DFT results

At the HSE06 level, substitutional Ta on the Al site in AlAs (charge q = 0, 2S = 2) shows an interatomic separation r(Ta-As) for the 4 As atoms closest to Ta of 2.53 Å and a radial force constant k_r between Ta and each of its 4 nearest As neighbours of 8.9 eV/Å².